{"compound": "stannite copper zinc germanium selenide", "space_group": "I-42m", "system": "-3.6% uniaxial deformation along [100]", "method": "DFT-PBEsol", "lowest optical phonon at the zone centre (negative if imaginary) [cm⁻¹]": 58.07}
{"compound": "LaYPd4Al2", "space_group": "P-6m2", "method": "PET-OMat-S (machine-learned potential)", "lowest optical phonon at the zone centre (negative if imaginary) [cm⁻¹]": 62.08}
{"compound": "W2ZnO4", "space_group": "Fd-3m", "system": "biaxially strained by -2.25% in the (111) plane", "method": "DFT-r2SCAN", "lowest optical phonon at the zone centre (negative if imaginary) [cm⁻¹]": -415.2}
{"compound": "LaAlGe2", "space_group": "P-3m1", "method": "DFT-HSE06", "lowest optical phonon at the zone centre (negative if imaginary) [cm⁻¹]": 69.98}
{"compound": "Rb2K2Sr3CaP4", "space_group": "Fmm2", "method": "DFT-r2SCAN", "lowest optical phonon at the zone centre (negative if imaginary) [cm⁻¹]": 30.21, "mean electronic relative permittivity": 5.037, "long-wavelength refractive index (mean over directions)": 2.244}
{"compound": "SrZn5", "space_group": "F-43m", "method": "DFT-PBEsol", "lowest optical phonon at the zone centre (negative if imaginary) [cm⁻¹]": 59.74}
{"compound": "MgSc2GeO6", "space_group": "P-3m1", "system": "+0.8% biaxial strain in the (0001) plane", "method": "rigid-ion Morse (force field)", "lowest optical phonon at the zone centre (negative if imaginary) [cm⁻¹]": -79.99}
{"compound": "tin telluride", "space_group": "Pnma", "system": "biaxially strained by -1% in the (100) plane", "method": "rVV10", "lowest optical phonon at the zone centre (negative if imaginary) [cm⁻¹]": 13.46}